compound; space group; system; theory; remark; isotropic ⁹Be HFCC a_iso [MHz]; axial hyperfine constant (A∥ − a_iso)/2 of the ⁹Be nucleus [MHz]; quadrupole interaction constant eQV_zz/h for ⁹Be [MHz]; ∫(ρ↑ − ρ↓) dV over the atom's Voronoi cell [electrons]
h-BN; P63/mmc; Be on B's site next to N on B's site, at the measured lattice, charge 0, spin 1/2, about Cs symmetry, nucleus: Be with 3 N at 1.53 to 1.59 Å, part of the defect, 2.55 Å from the atom with the most spin; PBEsol on HSE06 geometries; -; 0.89; -0.45; 2.27; 0.011
wurtzite GaN; P63mc; Be on Ga's site next to P on N's site, charge 0, spin 1/2, about Cs symmetry, nucleus: Be with 3 N at 1.73 to 1.74 Å and 1 P at 2.25 Å, part of the defect, 2.25 Å from the atom with the most spin; PBEsol on HSE06 geometries; -; 1.77; -1.12; 1.38; 0.056
baddeleyite (ZrO₂); -; Be_Zr, charge -1, spin 1/2, about C1 symmetry, nucleus: Be with 3 O at 1.53 to 1.57 Å and 1 Zr at 2.61 Å, part of the defect, 3.27 Å from the atom with the most spin; PBEsol on HSE06 geometries; this charge is never the stable one; 0.07; -0.21; 1.95; 0.000